Calculated properties

r2SCAN+rVV10 run on Al(111)/SrO(001) (remark: this method failed its lab check) finished: work of separation W_sep = 0.93 J/m2, min(W_sep, 2γ_metal) = 0.93 J/m2, Young contact angle θY = 96 °
HSE06 hybrid DFT run on P-4m2 CdZnTe2(001) [zincblende (100)] on F-43m InAs(100), fit 3 (remark: not checked against measurements) finished: valence band step from InAs to CdZnTe₂ = 0.14 eV, conduction band step from InAs to CdZnTe₂ = 1.39 eV
r2SCAN+rVV10 run on MgAl₂O₄(100) [Fd-3m] on a MgGeP₂(001) [I-42d] substrate finished: closest atomic contact across the interface = 1.83 Å
r2SCAN with HSE06 band edges run on Zr₃Hf on top of a-HfSiO₄ (remark: a learned potential made the glass; doubtful) finished: ΦBp = 4.803 eV
r2SCAN+rVV10 run on F-43m VFeSb(100) on Pnnm FeAs2(101) finished: work of separation W_sep = 2.93 J/m2, closest atomic contact across the interface = 2.30 Å, potential step due to the interface dipole = -0.82 eV
r2SCAN+rVV10 with HSE06 band edges run on Fm-3m LuN(100) on F-43m ZnSe(110) finished: valence band step from ZnSe to LuN = 0.38 eV, conduction band step from ZnSe to LuN = -0.90 eV
r2SCAN+rVV10 run on Ta(110)/tetragonal zirconia-structured ZrO₂(101) finished: interfacial distance = 1.30 Å
r2SCAN+rVV10 run on PdS₂(001) [Pbca] on an InGaP₂(001) [P-4m2] [zincblende (100)] substrate finished: work of separation W_sep = 0.60 J/m2, closest atomic contact across the interface = 2.84 Å, potential step due to the interface dipole = 0.19 eV
r2SCAN+rVV10 run on P-3m1 La2O3(0001) on P-3m1 CaMg2Bi2(0001) finished: work of separation W_sep = 1.16 J/m2, closest atomic contact across the interface = 1.99 Å, potential step due to the interface dipole = -1.53 eV
r2SCAN+rVV10 with HSE06 band edges run on NiGe(001) [Pnma] on Al₂O₃(01-12) [R-3c] (remark: this method failed a lab check: a barrier's change between two metals on one substrate) finished: ΦBn = 3.72 eV, ΦBp = 4.47 eV
r2SCAN+rVV10 with HSE06 band edges run on CaHCl(001) [P4/nmm] deposited on SrAl₄O₇(110) [C2/c] finished: valence band step from SrAl₄O₇ to CaHCl = 0.62 eV, conduction band step from SrAl₄O₇ to CaHCl = -0.05 eV
r2SCAN+rVV10 run on PtCoO₂(01-12) [R-3m] on a HoS(100) [Fm-3m] substrate finished: work of separation W_sep = 2.59 J/m2, closest atomic contact across the interface = 2.19 Å, contact potential difference = 2.60 eV
r2SCAN+rVV10 run on Cs₂O(0001) [R-3m] on a BaWO₄(112) [I4₁/a] substrate finished: work of separation W_sep = 0.31 J/m2, closest atomic contact across the interface = 3.11 Å, potential step due to the interface dipole = -0.70 eV
r2SCAN+rVV10 run on TiSi₂(010) [Fddd] on a CuAl₂(110) [I4/mcm] substrate finished: work of separation W_sep = 2.69 J/m2, closest atomic contact across the interface = 2.20 Å, contact potential difference = 0.14 eV
r2SCAN+rVV10 run on LaN(100) [Fm-3m] on a Ba₄Sb₂O(001) [I4/mmm] substrate finished: work of separation W_sep = 0.59 J/m2, closest atomic contact across the interface = 2.77 Å, potential step due to the interface dipole = -0.61 eV
r2SCAN+rVV10 run on NaAlF₄(010) [Cmcm] on a GeTe(110) [Fm-3m] substrate finished: work of separation W_sep = 0.21 J/m2, closest atomic contact across the interface = 3.29 Å, potential step due to the interface dipole = -0.06 eV
r2SCAN with HSE06 band edges run on crystalline V₃Al on top of a-HfSiO₄, with 4.5 interfacial O atoms per nm² (remark: a learned potential made the glass; doubtful) finished: ΦBp = 4.388 eV
r2SCAN+rVV10 run on R-3c LaAlO3(11-20) on P3121 Te(10-10) finished: work of separation W_sep = 0.37 J/m2, closest atomic contact across the interface = 2.99 Å, potential step due to the interface dipole = 0.18 eV
dielectric-dependent PBE0 run on 4H-SiC covered by a-Al₀.₈In₀.₂O₁.₅ (remark: a learned potential made the glass) finished: calculated band gap of the dielectric = 5.574 eV
r2SCAN+rVV10 run on ZnSiAs₂(100) [I-42d] deposited on BeTe(100) [F-43m], coincidence cell 2 (remark: not checked against measurements) finished: valence band step from BeTe to ZnSiAs₂ = -0.21 eV, conduction band step from BeTe to ZnSiAs₂ = -0.91 eV
r2SCAN meta-GGA run on ZrSi₂/Cd₂SeTe(110) Schottky junction finished: interface energy E_int = 0.32 J/m2
r2SCAN+rVV10 run on Mo₃Ga(100) [Pm-3n] on a Sb₂S₃(100) [Pnma] substrate (remark: this method failed a lab check: work of separation) finished: work of separation W_sep = 2.47 J/m2
r2SCAN+rVV10 with dielectric-dependent hybrid r2SCAN band edges run on I-42d ZnSnSb2(100) on P-4m2 CdZnTe2(001) [zincblende (100)], fit 3 (remark: not checked against measurements) finished: valence band step from CdZnTe₂ to ZnSnSb₂ = 0.72 eV, conduction band step from CdZnTe₂ to ZnSnSb₂ = -0.77 eV
r2SCAN+rVV10 run on ZrSiO₄(110) [I4₁/amd] on a RuAl(100) [Pm-3m] substrate (remark: an idealized interface; this method failed its lab check) finished: inverse interface capacitance (electronic and ionic response) = 0.4 m²/F, interface contribution to EOT (relaxed ions) = 0.2 Å
r2SCAN+rVV10 run on I4/mmm WSi2(001) on Fm-3m ZrN(100) finished: work of separation W_sep = 3.15 J/m2, closest atomic contact across the interface = 1.83 Å, contact potential difference = 2.38 eV
r2SCAN+rVV10 run on TaAs(101) [I4₁md] on an Y₃Al₅O₁₂(110) [Ia-3d] substrate finished: closest atomic contact across the interface = 1.84 Å
r2SCAN meta-GGA run on TiSi₂/3C-SiC(110) Schottky junction finished: interface energy E_int = 2.29 J/m2
r2SCAN+rVV10 with HSE06 band edges run on GeTe(110) [Fm-3m] deposited on Ba₂NF(10-14) [R-3m] finished: valence band step from Ba₂NF to GeTe = 1.18 eV, conduction band step from Ba₂NF to GeTe = -0.38 eV
r2SCAN+rVV10 with HSE06 band edges run on PbSe(110) [Fm-3m] deposited on Ba₃SiO₅(112) [I4/mcm] finished: valence band step from Ba₃SiO₅ to PbSe = 0.19 eV
r2SCAN+rVV10 run on Fm-3m Rh(100) on I41/a CaZnF4(001) (remark: this method failed a lab check: work of separation) finished: work of separation W_sep = 0.71 J/m2
r2SCAN+rVV10 run on Ag(111)/LaScO₃(001) finished: interfacial distance = 2.26 Å
r2SCAN+rVV10 run on Ga(001) [Cmce] on a BaF₂(111) [Fm-3m] substrate finished: closest atomic contact across the interface = 2.21 Å, potential step due to the interface dipole = 1.67 eV